{"compound": "alpha-bismuth tin oxide", "space_group": "Cc", "method": "r²SCAN shifted to the HSE06 gap", "index of refraction along a at a wavelength of 589 nm": 2.24, "index of refraction for b-polarized light (589 nm)": 2.26, "refractive index along c* at a wavelength of 589 nm": 2.27}
{"compound": "AcBaLiO3", "space_group": "Cmcm", "method": "r²SCAN shifted to the HSE06 gap", "index of refraction along a at a wavelength of 589 nm": 1.97, "index of refraction for b-polarized light (589 nm)": 1.92, "nc(589 nm)": 1.92}
{"compound": "ZrSnP2O8", "space_group": "C2/m", "method": "r²SCAN shifted to the HSE06 gap", "index of refraction for b-polarized light (589 nm)": 1.83, "RI at 589 nm (vibration direction 16° from a)": 1.87, "refractive index at 589 nm at 17° to the c axis": 1.92}
{"compound": "PaAgCl6", "space_group": "C2/m", "method": "r²SCAN+rVV10 shifted to the HSE06 gap", "index of refraction for b-polarized light (589 nm)": 1.93, "refractive index at 589 nm at 30° to the c axis": 2.02, "RI at 589 nm (vibration direction 50° from a)": 2.06}